Calculations on HF/trifluoroacetic acid at 250 °C and 15000 Pa with B3LYP-D3(BJ) saddle energies with OrbMol vibrations in Eyring rates (remark: the pressure is the additive's, beside 1,000 Pa of HF) yield a share of the nitride etch rate (ER) from the helper molecule of 0.98 and a common logarithm of the selectivity for the nitride of 4.57.